First-principles data

Formula, Symmetry, Method, Volume [Å3/atom]
titanium(III) oxyfluoride, "P4/mmm, #123", r2SCAN+rVV10, 10.6
IrNiGe2, "Pmc2_1, #26", r2SCAN+rVV10, 14.3